Simulation summary

Calculations on the etch reaction ZrF4(s) + 3 CH3COOH(g) → ZrF(CH3COO)3(g) + 3 HF(g) of ZrF4 in its bulk form (C2/c) with ωB97M-V//r²SCAN+rVV10 (remark: only r2SCAN+rVV10 has a lab check's verdict) yield an overall reaction energy per atom removed of 2.79 eV.
Calculations on the etch reaction GaF3(s) + Hacnac(g) → GaF2(acnac)(g) + HF(g) (acnac = 4-iminopent-2-en-2-olate) of GaF3 in its bulk form (R-3c) with HSE06-D3(BJ)//r²SCAN+rVV10 (remark: only r2SCAN+rVV10 has a lab check's verdict) yield an overall reaction energy per atom removed of 1.38 eV.